First-principles data

Calculations on Ba3RuO6 (P21/c) with r2SCAN yield a bulk modulus of 96 GPa. Calculations on YNi2Zn9 (I41/amd) with r2SCAN yield a bulk modulus of 110 GPa. Calculations on SrLa3Zn2 (P4/mmm) with r2SCAN yield a bulk modulus of 30 GPa. With r2SCAN, we obtain for Sr8Rh5 (Pm-3m) a bulk modulus of 38 GPa.